{"compound": "fluorine-passivated Si(111) surface with one F per outermost Si atom", "system": "C atom (in C2H6AlCl; bonded to 3 H and Al; one of 2 alike) of reacted AlMe2Cl (turned into C2H6AlClF (with F from the slab, on Si)), at a coverage of 0.87/nm²", "method": "HSE06 ΔSCF on r2SCAN+rVV10 geometries", "remark": "its lab check passed, but had no case like this; an idealized termination; other products may be lower", "binding energy E_b of the carbon 1s level with respect to the vacuum level of the surface without adsorbates (calibrated to one measured line) [eV]": 289.15}
{"compound": "W substituting for Cu at the (211) twin boundary in θ-CuAl2", "system": "1.36 solute atoms per nm²", "method": "DFT (r2SCAN)", "remark": "not checked against measurements; may include another fault beside the boundary", "segregation energy from the same sort of site in bulk CuAl2 (negative if bound) at the most stable site [eV]": -0.73}
{"compound": "beta-Si3N4", "system": "Tc incorporated on the Si sublattice, total magnetic moment 2 μB for q = +1 and 1 μB for q = 0", "method": "DFT (r2SCAN)", "remark": "such values missed their lab check", "emission linewidth at 0 K for electron capture by the +1 charge state [eV]": 0.49, "emission FWHM at 0 K for hole capture in charge state 0 [eV]": 0.49}
{"compound": "a-Nb2O5", "system": "reaction Nb-O + CH3OH → Nb-OCH3 + H-O of one molecule with one Nb-O bond, mean of representative bonds, n = 3", "method": "PBE0-D3(BJ) on r2SCAN+rVV10 geometries", "remark": "barely checked against measurements; a learned potential made the glass; probably about 0.2 eV too low, to judge by coupled cluster on molecules; the search is unsure in glasses with a metal; at some sites the attacked bond doesn't fully break; the search may have missed a lower form; at some sites it includes a lasting rearrangement of the glass", "E(TS) − E(free molecule) − E(empty glass) [eV]": 1.27}
{"compound": "aqueous cleavage of the Si-O bond of the silicon oxynitride cluster model Si(NH2)2(OH)-OSiH3 by HF with HCl", "system": "microsolvated by 3 additional H2O, c(preassociated etchant) = 1 mol/L, associative path", "method": "ωB97M-V/C-PCM//B3LYP-D4", "remark": "this method missed its lab check; the change with temperature is unreliable; probably overstates the barrier, as another protonated group would leave first; another path, with a much lower barrier, may be taken instead", "lg(k/s⁻¹) per bond from Eyring theory at 80 °C and c(preassociated etchant) = 1 mol/L": 7.9}
{"compound": "monoclinic HfO2", "system": "defect pair of Mg incorporated on the Hf sublattice and Ti incorporated on the Hf sublattice, total magnetic moment 1 μB for q = -1 and 0 μB for q = -2", "method": "DFT (r2SCAN)", "remark": "one charge is never the lowest (negative U); from an extrapolated curve; such values missed their lab check", "E_rel (q = -1, from the q = -2 geometry) [eV]": 0.83, "S_HR in charge state -1, from the geometry of charge state -2": 28}
{"compound": "amorphous ZnSnO3", "system": "reaction Sn-O + NH3 → Sn-NH2 + H-O of one molecule with one Sn-O bond, at one 1.96 Å bond picked for a low transition state, with the attacked Sn bonded to 5 O, and the leaving O to 1 Sn and 2 Zn at angles of 110° and 112° to the bond", "method": "r2SCAN+rVV10", "remark": "a learned potential made the glass; other bonds change too; rough, as the saddle's unstable mode wasn't resolved; the attacked bond doesn't fully break; includes a lasting rearrangement of the glass; a higher saddle may lie on the way", "zero-point energy (ZPE) contribution to the transition state energy, referenced to the isolated molecule and the empty glass [eV]": 0.08}
{"compound": "amorphous InGaZnO4 bearing OH, reconstructed and then loaded with 5.2 HF per square nanometre", "system": "recoil ejection of F from the surface, individual trajectory of fluorine recoiling perpendicularly outward from 0.69 Å below the slab's highest atom, initial kinetic energy 6.383 eV, 1 F–Zn bond to the surface, 0 K, 1.16 nm² cell", "method": "r2SCAN molecular dynamics", "remark": "the fragment may still share charge with the slab where its flight was stopped; a learned potential made the glass", "E_⊥(F) at t = 56.75 fs [eV]": 2.04, "E_⊥(F) at t = 67.25 fs [eV]": 1.76, "E_⊥(F) at t = 79.25 fs [eV]": 1.57}
{"compound": "amorphous indium gallium zinc oxide with an atomic ratio of In:Ga:Zn = 1:2:1", "system": "O atom (bonded to 1 Ga and 2 Zn; 3.65 Å from the defect) at an O vacancy holding one H (charge +1; as H on metal; the missing O was bonded to 1 In, 1 Ga and 1 Zn; nearest metals Ga at 1.8 Å, Zn at 2.3 Å, In at 2.6 Å, Ga at 3.2 Å and Zn at 3.3 Å)", "method": "HSE06 on r2SCAN geometries", "remark": "such values missed their lab check; a learned potential made the glass", "¹⁷O C_Q [MHz]": 5.37}
{"compound": "atomic I adsorbed on Si-terminated tetragonal WSi2(112) precovered with 6.4 I per nm²", "system": "1.24 nm² cell", "method": "optB88-vdW//rev-vdW-DF2", "remark": "the same calculation in rev-vdW-DF2 missed its lab check on clean surfaces; the surface itself rearranges", "adsorbate binding energy (negative = attractive) [eV]": -2.11, "adsorption energy difference from the bare surface (positive if weaker) [eV]": 0.64}
{"compound": "Mg/Ta co-doped tetragonal Hf0.5Zr0.5O2 (P42/nmc) with 6.25% Mg and 12.5% Ta on the cation sites", "system": "relaxed lattice parameters and positions (zero stress), one Hf13Zr13Ta4Mg2O64 SQS, no configurational averaging", "method": "DFT (LDA)", "remark": "the same calculation in r2SCAN+rVV10 missed its lab check; the tetragonal cell is distorted, and is tetragonal only on average", "ΔE vs. Pca2_1 [meV per formula unit]": 30.8}
{"compound": "chd adsorbed on Rh(111) precovered with 11.9 H per nm²", "system": "1.01 nm² cell, chd: 1,3-cyclohexadiene", "method": "optB88-vdW//rev-vdW-DF2", "remark": "the same calculation in rev-vdW-DF2 missed its lab check on clean surfaces", "adsorbate binding energy (negative = attractive) [eV]": -1.85, "adsorption energy difference from the bare surface (positive if weaker) [eV]": 0.45}
{"compound": "an antiparallel bilayer of CdCl2 on ZrSe2 in AbC AcB stacking", "system": "sites lettered from the bottom, anions in capitals, strained to a common lattice", "method": "optB86b-vdW", "remark": "not checked against measurements", "electrostatic potential difference (vacuum above minus vacuum below) [mV]": 67.5, "wavenumber of the rigid-layer shear mode [cm⁻¹]": 15.9, "interlayer breathing mode of rigid layers [cm⁻¹]": 31.7}
{"compound": "a 2-atom Re cluster on a free monolayer of MoS2, with one top S in 16 missing", "system": "lowest form found, unreacted with the surface", "method": "r2SCAN+rVV10", "remark": "this method missed its lab check; each separated part has a vacancy of its own; rests on an intact structure that is metastable against reacting with the surface; the flat form isn't level", "energy gain per atom on clustering of isolated adatoms (positive if clustering is favorable) [eV]": -0.14, "ΔE for detaching one adatom to infinite separation on the surface [eV]": -0.28}
{"compound": "polar o-ZrO2 co-doped on the cation sublattice with Sc (12.5%) and Mo (6.25%)", "system": "stress-free, one Zr26Sc4Mo2O64 SQS, monodomain, 1 = long axis, 3 = polarization direction with fluorite as the nonpolar reference", "method": "DFT (LDA)", "remark": "not checked against measurements", "elastic stiffness coefficient c11 (Voigt notation) [GPa]": 352, "elastic stiffness coefficient c22 (Voigt notation) [GPa]": 361, "elastic stiffness coefficient c33 (Voigt notation) [GPa]": 358, "elastic stiffness coefficient c23 (Voigt notation) [GPa]": 120, "elastic stiffness coefficient c13 (Voigt notation) [GPa]": 107, "elastic stiffness coefficient c12 (Voigt notation) [GPa]": 136}
{"compound": "Ti2N", "space_group": "P42/mnm", "system": "V migration by the interstitial mechanism", "method": "DFT (r2SCAN)", "local magnetic moment on V in the most stable configuration [μ_B]": 0, "ground-state relaxation volume [Å3]": 10.5, "shortest V-Ti distance in the lowest-energy state [Å]": 1.95, "shortest V-N distance in the lowest-energy state [Å]": 2.18}
{"compound": "the gas-phase reaction Mg(C5Me5)2 → Mg(C5Me5) + C5Me5", "method": "a collision-limit estimate on ωB97M(2)//PBE0-D3(BJ)", "remark": "not checked against measurements", "log10 of the upper-bound first-order rate constant (s⁻¹) in the high-pressure limit at 200 °C": -13.8, "log10 of the upper-bound first-order rate constant (s⁻¹) in the high-pressure limit at 300 °C": -7.8, "log10 of the upper-bound first-order rate constant (s⁻¹) in the high-pressure limit at 400 °C": -3.5}
{"compound": "amorphous In-Zn-O with In:Zn = 2:1", "system": "In atom (with a share of the trapped electrons; neighbours O at 2.13, 2.13 and 2.33 Å; H at 2.24 Å; nearest metal In at 2.73 Å; 1.71 Å from the defect) at an O vacancy holding one H (charge -1; as H on metal; the missing O was bonded to 3 In; nearest metals In at 1.7 Å, In at 2.3 Å, In at 2.5 Å, In at 3.0 Å and In at 3.0 Å)", "method": "DFT (r2SCAN)", "remark": "such values missed their lab check, which had only other elements; a learned potential made the glass; the structure isn't a minimum in HSE06; it may ionize in a larger cell; metals trap two of the electrons, and in HSE06 such forms are almost never as stable as charge +1", "QCC C_Q for In-115 [MHz]": -347, "asymmetry parameter of the nuclear quadrupole interaction": 0.51}
{"compound": "polar orthorhombic (Pca21) ZrO2 with Ba on 3.12% of the cation sites and Mo on 3.12% of the cation sites", "system": "stress-free, one quasi-random Zr30BaMoO64 cell, single domain, axis 1 the long one and 3 along the polarization as counted from fluorite", "method": "hybrid DFT (HSE06)", "remark": "not checked against measurements; uncertain, as one strain is very soft", "d33 piezoelectric coefficient [pm/V]": -3.0, "d31 piezoelectric coefficient [pm/V]": -13.2, "d32 piezoelectric coefficient [pm/V]": -0.5, "d15 piezoelectric coefficient [pm/V]": -9.9, "d24 piezoelectric coefficient [pm/V]": 8.9}
{"compound": "wurtzite BeO", "space_group": "P63mc", "system": "interstitial As, charge +3, no free-carrier scattering, 1e20 defects/cm³, averaged over directions", "method": "HSE06 (partly with r2SCAN force constants) + T-matrix and Boltzmann transport", "remark": "the same calculation in r2SCAN missed its lab check on dopants that give free carriers; the defect's scattering is probably a little low", "lattice thermal conductivity at room temperature with defect scattering from force-constant changes only (defect mass neglected) [W m-1 K-1]": 126}
{"compound": "Si(001) with an overlayer of SiO2", "system": "Si atom (bonded to 1 H at 1.45 Å and 3 O at 1.62 to 1.65 Å; bonded to the added H; 1.9 Å into the amorphous SiO2 from the interface) at a regular Si-Si bond with added 2 H (charge 0; 1.2 Å into the amorphous SiO2 from the interface) in a stack", "method": "r2SCAN ΔSCF on HSE06 geometries", "remark": "atoms' shifts narrowly missed their lab check; one small model of the interface; the frozen core made Si's shifts 12% too large in test molecules; includes this model's interface dipole", "Si 2p binding energy shift with respect to the average in the interior of defect-free silicon [eV]": 3.30}
{"compound": "silanol-terminated SiO2 (α-cristobalite, (101) face) with 4.9 single ≡Si–OH sites per nm²", "system": "C atom (in C7H9MgO3; bonded to O and 3 C) of the adsorbed product of the step O-Mg(EtCp)* + O3 → O-Mg(EtCpO3)* (earlier: Mg(EtCp)2 binds at O-H and loses EtCp as EtCpH), at a coverage of 0.61/nm²", "method": "PBEsol ΔSCF on r2SCAN+rVV10 geometries", "remark": "not checked against measurements; the product may have lower forms", "core-level C 1s binding-energy shift (relative to C bonded to 3 C and Mg in gaseous Mg(EtCp)2) [eV]": 1.39}
{"compound": "[PtCl2(OH)4]²⁻ + 2 H⁺ + 2 e⁻ ⇌ [PtCl2(OH)2]²⁻ + 2 H2O couple in water", "method": "PBE0-D3(BJ)/SMD//B3LYP-D4 with 12 explicit outer waters", "remark": "the method's mean absolute error on like measurements is 0.19 V", "standard reduction potential E° versus the standard hydrogen electrode [V]": 1.03}
{"compound": "amorphous In-Ga-O with In:Ga = 1:1", "system": "Ga atom (bonded to 5 O at 1.88 to 1.98 Å), quenched sample no. 7, free of defects", "method": "r2SCAN with semicore states", "remark": "such values missed their lab check; a learned potential made the glass", "⁷¹Ga NMR quadrupolar coupling parameter C_Q [MHz]": 8.8}